Pt3FePdNi3 (P4mm) by PBEsol → ρ 14.84 g/cm³, mean nearest-neighbor separation 2.568 Å, lattice constant a 2.673 Å, c-axis length 14.46 Å, ⟨d_NN⟩ (Pt site, 12-fold coordination) 2.652 Å
Ni2PdCuSn4 (P-3m1) by r2SCAN → ρ 8.737 g/cm³, mean nearest-neighbor separation 2.582 Å, lattice constant a 4.013 Å, c-axis length 10.38 Å, ⟨d_NN⟩ (Pd site, 8-fold coordination) 2.720 Å
WInOCl4 (C2/m) by r2SCAN+rVV10 → ρ 4.825 g/cm³, mean nearest-neighbor separation 2.339 Å, lattice constant a 11.94 Å, length of lattice vector b 3.781 Å, c-axis length 7.364 Å, ∠(a, c) of the conventional cell 109.0 deg
PbMgSe2 (Pmmn) by rev-vdW-DF2 → ρ 5.582 g/cm³, mean nearest-neighbor separation 2.703 Å, lattice constant a 4.340 Å, length of lattice vector b 4.511 Å, c-axis length 11.84 Å, ⟨d_NN⟩ (Mg site, 4-fold coordination) 2.599 Å
CsCl-type IrGa (Pm-3m) by r2SCAN → ρ 15.66 g/cm³, mean nearest-neighbor separation 2.623 Å, lattice constant a 3.029 Å, shortest interatomic distance involving Ir 2.623 Å; vs measured: a = 3.004 Å (CsCl type)
Ti2HfMoSe8 (Cm) by r2SCAN+rVV10 → ρ 6.155 g/cm³, mean nearest-neighbor separation 2.570 Å, lattice constant a 26.30 Å, length of lattice vector b 3.476 Å, c-axis length 6.076 Å, ∠(a, c) of the conventional cell 103.3 deg
ScHf3Co8 (R3m) by r2SCAN → ρ 11.15 g/cm³, mean nearest-neighbor separation 2.528 Å, lattice constant a 4.803 Å, c-axis length 23.52 Å, ⟨d_NN⟩ (Hf site, 16-fold coordination) 2.847 Å
VRuCoAg (Pmmm) by r2SCAN (remark: doubtful) → ρ 9.566 g/cm³, mean nearest-neighbor separation 2.620 Å, lattice constant a 3.658 Å, length of lattice vector b 3.752 Å, c-axis length 4.032 Å, ⟨d_NN⟩ (Ag site, 12-fold coordination) 2.699 Å